Simulation summary

Compound & System & Functional & Remark & Core-level Hf 4f7/2 binding-energy shift (relative to the substrate's own line) [eV] & Initial-state part of the Hf 4f7/2 shift (relative to the substrate's own line) [eV] & Final-state (screening) part of the Hf 4f7/2 shift (relative to the substrate's own line) [eV] \\
\hline
fluorinated monoclinic HfO2(-111), with 18.3 F per nm² & surface Hf atom (bonded to 3 O and 4 F, and to O of the adsorbate; 2.1 Å below the adsorbate-free surface's top heavy atom) beside intact adsorbed MeOH, coverage 0.76 per nm² & r2SCAN ΔSCF on r2SCAN+rVV10 geometries & its lab check passed, but had no case like this; the surface is metastable, as it has a lower form; a bond of the surface opens; less sure for a transition metal in a compound & 1.02 & 0.76 & 0.26 \\